* Hf3 Hg1 Nd3 O14 Sb1 [No. 152]: r2SCAN bulk modulus K 176 GPa